AlNb5W4 (P4/mmm), neutral missing W atom (V_W) (14-fold site), periodic cell with 40 atoms by optPBE-vdW -> density of states within about 0.4 eV of the Fermi level 0.723 states/eV per atom
AlNOZn (Pca2_1) by r2SCAN+D3(BJ)-ATM -> electron effective mass 0.31 electron masses
NiRuSc2 (Fm-3m), Lu substitutional on Sc (Lu_Sc), 1/16 substitution by r²SCAN -> density of states within about 0.4 eV of the Fermi level 0.420 states/eV per atom
Nb5S2 (I4/mmm), (110) slab, 7.1 Å thick film by GGA-PBEsol -> surface energy 1.75 J/m²
AgIn2Sr (Cmcm) by HSE -> density of states within about 0.4 eV of the Fermi level 0.312 states/eV per atom
BiSb5SeTe8 (Cm), 2D sheet, 2 monolayers by PET-MAD-S 1.6+D3(BJ) (machine-learned potential) -> cleavage energy 0.34 J/m²
Zr2S (P-3m1), (11-20) surface, 7.0 Å film by r²SCAN -> work function 3.31 eV
B2Ca3Pt6Si (C2/m), neutral B self-interstitial (B_i), 36-site supercell, all Δμ = 0 relative to the elemental phases by MACE-MPA-0 (machine-learned potential) -> formation energy 1.85 eV
AuI3Na (C2/m), (100) slab, 11.0 Å thick film by TPSS -> theoretical smallest direct gap 0.619 eV
BiF6Mo (R-3), Sb substitutional on Bi (Sb_Bi), 1/4 substitution by AM05 (remark: doubtful: it includes the strain energy of another functional's geometry) -> substitution energy 0.56 eV
ZnTa2N4 (Fd-3m) by GGA-PBEsol -> shear modulus (Hill average) 120.7 GPa, Young's modulus (Hill average) 306.5 GPa, elastic constant C11 344.2 GPa, elastic constant C12 160.3 GPa, elastic constant C44 144.8 GPa, Poisson's ratio (Hill average) 0.270
CoFe4Ge2 (R-3m), neutral Ge on the Fe site (Ge_Fe) (next to 1 Co, 9 Fe and 4 Ge), periodic cell with 28 atoms by GGA-PBEsol -> density of states within about 0.4 eV of the Fermi level 0.667 states/eV per atom, spin polarisation near the Fermi level -1.08 %, net spin moment of the cell 30.78 μB, largest spin moment on one atom 2.369 μB
Zr2Co2Al (P4/mbm), neutral O interstitial, 30-atom cell, from the pure elements by r²SCAN -> formation energy -3.36 eV
Ba3Ag2Zn4 (C2/m), (001) surface, 8.9 Å film by r²SCAN -> mean distance to the nearest neighbour 2.906 Å, distance between the film's outermost nuclei 6.657 Å, shortest distance between two atoms 2.638 Å
AuBaMg2 (Cmcm), (001) slab, 12.6 Å thick film by BEEF-vdW -> work function 3.32 eV
AgFe5NiPt3 (Pmm2) by PET-OMat-S (machine-learned potential) (remark: doubtful: the cell and its end members may not have kept one structure) -> energy of mixing from Fe5Pt4Ni and Fe5Ag4Ni in the Pmmm structure -13.07 meV/atom